Simulation summary

| compound | space group | functional | rigidity modulus [GPa] | elastic modulus (E) [GPa] |
|---|---|---|---|---|
| CoNiSi4 | P4/mmm | r2SCAN | 89 | 230 |
| ordered Mg0.25Cd0.25Zn0.5As | P2_1 | r2SCAN | 32 | 83 |
| Li2Ag4Te3 | P2_1/c | r²SCAN+D4 | 16 | 42 |
| La4BiO4I | C2/m | r2SCAN | 33 | 84 |
| ordered Mg0.75Hg0.25As4 | C2 | r2SCAN | 17 | 46 |
| MgAl2SiN4 | Cmc2_1 | r2SCAN | 118 | 296 |
| NaCa3Gd4Ti3Ta4NbO28 | P1 | r2SCAN | 63 | 161 |
| YOsBeB | Pna21 | r2SCAN | 111 | 275 |